Formula & Space group & Method & Lattice parameter a [Å] & Unit cell dimension b [Å] & Lattice constant c [Å] & Mass per unit volume [g/cm^3] & ⟨d_NN⟩ [Å] & Shortest O–neighbor distance in the first coordination shell [Å] \\
\hline
BST50 & Pmm2 & r²SCAN & 3.943 & 5.616 & 5.629 & 5.551 & 2.079 & 1.891 \\